Simulation summary

hexagonal URe2, +2% uniaxial strain along [0001] by rMS-RPBEl => near-Fermi-level density of states (DOS, window half-width ≈ 0.4 eV) 1.710 states/eV per atom
Cu3PSSe3 (Cm) by PBEsol => lattice constant a 7.575 Å, unit cell dimension b 7.647 Å, lattice parameter c 6.486 Å, density 5.302 g/cc, mean distance to the closest neighbouring atom 2.230 Å, conventional unit cell angle β 125.1 degrees
SiGe8C7 (P3m1, no. 156) by GFN1-xTB (tight binding) => near-Fermi-level density of states (DOS, window half-width ≈ 0.4 eV) 0.291 states/eV per atom
CsRbPdSi2 (P3m1, no. 156) by LDA => average electron effective mass 0.24 m0
Rb4Mg2SnSi (Amm2, no. 38) by r2SCAN => shear sound speed (polycrystalline) 1.623 km s⁻¹, Debye temperature derived from elastic moduli 156.4 K
Sn2WMoS8 (P3m1, no. 156), -0.5% uniaxial strain along [1-100] by HSE06+D3(BJ) => calculated VBM–CBM gap 0.27 eV
PtSn4-type IrSn4, -2.4% biaxial strain in the (010) plane by PBEsol => strain energy E_s 14.45 meV per atom, mean in-plane stress σ_∥ (positive = tensile) -4.365 GPa
SrScNi2Ga2 (P-3m1) by optB88-vdW => atomic volume 19.3 Å³ per atom